DFT results

| crystal | space group | system | functional | result |
|---|---|---|---|---|
| monoclinic Pb2CdSeTe2 | #12 | neutral point defect Va_Cd (next to 6 Te), 36-atom supercell | DFT (r2SCAN) | mean outward shift of the defect site's first shell of neighbours 0.069 Å |
| cubic Si8C7Ge | #216 | neutral point defect Si_C (site 1 of 2), 64-atom supercell | DFT (r2SCAN) | mean outward shift of the defect site's first shell of neighbours 0.275 Å; largest shift of a host atom 0.287 Å |
| orthorhombic V2RhPt | #65 | neutral vanadium on the Pt site, 32-atom supercell | DFT (r2SCAN) | mean outward shift of the defect site's first shell of neighbours 0.007 Å; largest shift of a host atom 0.074 Å |
| trigonal Hf6NbSn2 | #157 | neutral point defect Va_Hf (11-fold site), 27-atom supercell | DFT (r2SCAN) | mean outward shift of the defect site's first shell of neighbours -0.019 Å; largest shift of a host atom 0.073 Å |
| monoclinic Mg2HfTi3O10 | #8 | neutral point defect Va_O (site 4 of 10), 48-atom supercell | hybrid DFT (HSE06) | mean outward shift of the defect site's first shell of neighbours -0.092 Å; largest shift of a host atom 0.093 Å |
| cubic Au7Bi | #225 | neutral point defect Va_Au (next to 10 Au and 2 Bi), 32-atom supercell | DFT (r2SCAN) | mean outward shift of the defect site's first shell of neighbours -0.054 Å; largest shift of a host atom 0.283 Å |
| rhombohedral CaScAu4Al2 | #166 | neutral point defect Va_Au (10-fold site), 32-atom supercell | DFT (r2SCAN) | mean outward shift of the defect site's first shell of neighbours -0.049 Å; largest shift of a host atom 0.257 Å |
| Hf6RuAl2 | P-62m | neutral Hf vacancy (13-fold site), 27-atom cell | DFT (r2SCAN) | mean outward shift of the defect site's first shell of neighbours -0.002 Å; largest shift of a host atom 0.104 Å |
| GaAl2N3 | P4/nmm | neutral Ga vacancy, 48-atom cell | DFT (r2SCAN) | mean outward shift of the defect site's first shell of neighbours 0.086 Å; largest shift of a host atom 0.128 Å |
| Ba2InGa3 | Fmmm | neutral In vacancy, 24-atom cell | DFT (r2SCAN) | mean outward shift of the defect site's first shell of neighbours 0.146 Å; largest shift of a host atom 0.168 Å |
| Zr2RuPt3Si4 | P-4m2 | neutral Ru-on-Pt antisite (4-fold site), 30-atom cell | DFT (r2SCAN) | mean outward shift of the defect site's first shell of neighbours -0.055 Å; largest shift of a host atom 0.055 Å |
| hexagonal Co5Al | #189 | neutral point defect Va_Co (next to 2 Al and 10 Co), 36-atom supercell | DFT (r2SCAN) | mean outward shift of the defect site's first shell of neighbours -0.034 Å; largest shift of a host atom 0.200 Å |
| orthorhombic RuCo2PtAl4 | #65 | neutral point defect Al_Ru, 32-atom supercell | DFT (r2SCAN) | mean outward shift of the defect site's first shell of neighbours 0.095 Å; largest shift of a host atom 0.097 Å |
| Cd3Zn4O7 | R3m | neutral Zn vacancy (site 3 of 4), 42-atom cell | DFT (r2SCAN) | mean outward shift of the defect site's first shell of neighbours 0.475 Å; largest shift of a host atom 0.579 Å |
| tetragonal Fr3LuF6 | #87 | neutral point defect Va_Fr (8-fold site), 30-atom supercell | DFT (r2SCAN) | mean outward shift of the defect site's first shell of neighbours 0.216 Å; largest shift of a host atom 0.430 Å |
| orthorhombic NbMoPt2Al4 | #25 | neutral point defect Va_Pt (next to 6 Al, 4 Nb and 2 Pt), 32-atom supercell | DFT (r2SCAN) | mean outward shift of the defect site's first shell of neighbours -0.144 Å; largest shift of a host atom 0.564 Å |